Within r²SCAN+rVV10, Ga1 Hg2 Li1 S4 in I$\bar{4}$ is found to have a compression modulus of 55 GPa. Ge1 S1 Se1 in I2$_{1}$2$_{1}$2$_{1}$ was studied in r²SCAN+rVV10, where its mass per unit volume equals 4.03 g cm⁻³, its formation energy with respect to competing phases equals 4 meV atom⁻¹ and its cohesive energy (E$_{coh}$) equals 3.63 eV/atom. Experiment gives Ge1 S1 Se1 (α) a density of 4 g/cm³. Within r²SCAN+U, NiAlTaO6 in P42nm is found to have a formation enthalpy of -2.35 eV/atom. B1 Er1 H6 in Pban was studied in HSE06+D3, where its volume per atom equals 8.2 Å3/atom. Al1 Ga1 I4 in P2$_{1}$/c was studied in G0W0 with the Bethe-Salpeter equation (from r²SCAN), where its computed E$_{g}$^opt (G0W0+BSE) equals 4.30 eV, its lowest direct exciton energy (G0W0+BSE) equals 4.36 eV and its computed E$_{b}$ of the optical-gap exciton equals 0.74 eV. Bi1 Mo2 O7 in Cmcm was studied in r²SCAN+rVV10, where its mass per unit volume equals 6.33 g cm⁻³, its formation energy with respect to competing phases equals 6 meV atom⁻¹, its cohesive energy (E$_{coh}$) equals 5.42 eV/atom and its total density of states (TDOS) at E$_{F}$ equals 0.09 per eV per atom. Within r2SCAN, Al2 Nb1 Ti2 in C2/m is found to have a net magnetization of 0.10 μB/atom. The (103) surface of Ba1 Br1 Mg1 Sb1 in P4/nmm was studied in r2SCAN, where its E$_{surf}$ equals 0.34 J/m². The (10$\bar{1}$1) surface of Ag1 As1 Ba1 in P6$_{3}$/mmc was studied in r²SCAN+rVV10, where its E$_{surf}$ equals 0.86 J/m². Within PBEsol, the (010) surface of Al1 B2 W2 in Cmmm is found to have a vacuum work function of 4.13 eV. Within r²SCAN+U, Li7Mn9Rh7O32 in P1 (remark: the magnetic order is undecided) is found to have a highest magnetic moment on any atom of 2.70 μB, a magnetisation μ$_{0M}$ of 0.43 T and a magnetic energy difference ΔE = E$_{other}$ − E$_{FM}$ (lowest-energy other order) of 0.0 meV per magnetic atom. Within r²SCAN+rVV10, Ir1 Ru1 Se4 in Pnma is found to have a formation enthalpy of -0.44 eV/atom.